## In4AuRh5 (P4/mmm, #123), Ag dopant on a Rh site (Ag_Rh) (next to 8 In and 6 Rh), 1 out of 20
PET-MAD-S 1.6 (machine-learned potential) results
substitutional energy: 0.93 eV

## SnS2 (C2/m, #12), Bi dopant on a S site (Bi_S), 1 out of 24
HSE06+D3(BJ) results
remark: doubtful: it includes the strain energy of another functional's geometry
substitutional energy: 1.74 eV

## Al3Ga5N5P3 (P3m1, #156), Ge dopant on a Ga site (Ge_Ga) (site 4 of 5), 1 out of 15
r2SCAN+SOC results
substitutional energy: 1.60 eV

## Ca2Mg3Ga (R-3m), Sn substituting for Ga, 1 in 4
r2SCAN+SOC results
substitutional energy: -0.53 eV